Calculated properties

crystal  case  method  remark  ¹⁷O NMR quadrupolar coupling parameter C_Q [MHz]
amorphous InGaZnO$_4$ quenched at 270 K/ps  O atom (bonded to 2 In and 1 Zn at 1.99 to 2.10 Å), quenched structure 6, no defects  r2SCAN with semicore states  such values missed their lab check; a learned potential made the glass  3.60